When tungsten carbide (WC) (space group P63mc) (in the unit cell of WN) is calculated with GGA-PBEsol, the mean distance to the nearest neighbour is 1.998 Å and the mean distance from the C site to its 4 nearest neighbours is 2.045 Å.